Simulation summary

| compound | system | theory | remark | result |
|---|---|---|---|---|
| α-cristobalite SiO2(101) with 4.9 single silanols per nm² | Hf atom (in C6H17HfN2O; bonded to O and 2 N, and to 2 O of the surface) of the adsorbed product of the step O-Hf(NEtMe)3* + H2O → O-Hf(NEtMe)2(OH)* + HNEtMe (earlier: Hf(NEtMe)4 binds at O-H and loses NEtMe as HNEtMe), coverage 0.61 per nm² | r2SCAN ΔSCF on r2SCAN+rVV10 geometries | not checked against measurements; the product may have lower forms; less sure for a transition metal in a compound | Hf 4f7/2 XPS chemical shift vs. Hf bonded to 4 N in TEMAHf vapor 1.01 eV; initial-state part of the Hf 4f7/2 shift (relative to Hf bonded to 4 N in gaseous Hf(NEtMe)4) 1.24 eV; final-state (screening) part of the Hf 4f7/2 shift (relative to Hf bonded to 4 N in gaseous Hf(NEtMe)4) -0.23 eV |
| (-111)-oriented monoclinic HfO2 after surface hydroxylation (2.3 × 10¹⁴ terminal and 2.3 × 10¹⁴ bridging OH groups/cm²) | surface Hf atom (bonded to 6 O, and to O of the adsorbate; 1.8 Å below the adsorbate-free surface's top heavy atom; one of 2 alike) beside reacted HCOOH (split into CHO2 (on Hf) and H (on O)), coverage 0.76 per nm² | PBEsol ΔSCF on r2SCAN+rVV10 geometries | its lab check passed, but had no case like this; other products may be lower; less sure for a transition metal in a compound | Hf 4f7/2 BE shift from the substrate signal 0.15 eV |